Calculated properties

PBEsol run on Al₅Co₂Ta in P2/m finished: electronic DOS in a window of about ±0.4 eV centered on the Fermi energy = 0.612 states/eV per atom